According to DFT (PBEsol), a Se dopant on a Te site (next to 2 Cd and 2 Hg) in ordered Cd0.75Hg0.25Te [P-4m2] (25% Se doping) has a calculated gap between filled and empty levels of 0.151 eV.

At the DFT (r2SCAN) level, AlGaBi2V4O16 [P1] shows a density of 5.840 g/cm³, a mean distance to the nearest neighbour of 1.806 Å, a lattice constant a of 4.791 Å, a lattice constant b of 5.946 Å, a lattice constant c of 9.990 Å and a mean distance from Ga to its 5 nearest neighbours of 1.938 Å.